## Yb-doped polar orthorhombic HfO₂ (Pca2₁) with Yb on 18.8% of cation sites and charge-compensating vacancies on 4.69% of O sites, unstressed, disorder represented by a single Hf₂₆Yb₆O₆₁ quasirandom cell
r2SCAN+rVV10 results
remark: the polar phase is strongly distorted; a more distorted form of the stress-free polar phase is lower
mean Yb charge state from Bader partitioning, positive for electron loss: 2.22 e
mean Hf charge state from Bader partitioning, positive for electron loss: 2.72 e
mean O charge state from Bader partitioning, positive for electron loss: -1.38 e

## monoclinic HfO₂, space group P21/c, doped with ytterbium (12.5% of cation sites) and containing 3.12% compensating oxygen vacancies, unstressed, disorder represented by a single Hf₂₈Yb₄O₆₂ quasirandom cell
r2SCAN+rVV10 results
mean Yb charge state from Bader partitioning, positive for electron loss: 2.20 e
mean Hf charge state from Bader partitioning, positive for electron loss: 2.71 e
mean O charge state from Bader partitioning, positive for electron loss: -1.37 e

## Yb-doped polar orthorhombic ZrO₂ (Pca2₁) with Yb on 18.8% of cation sites and charge-compensating vacancies on 4.69% of O sites, unstressed, disorder represented by a single Zr₂₆Yb₆O₆₁ quasirandom cell
r2SCAN+rVV10 results
remark: the polar phase is strongly distorted
mean Yb charge state from Bader partitioning, positive for electron loss: 2.22 e
mean Zr charge state from Bader partitioning, positive for electron loss: 2.68 e
mean O charge state from Bader partitioning, positive for electron loss: -1.36 e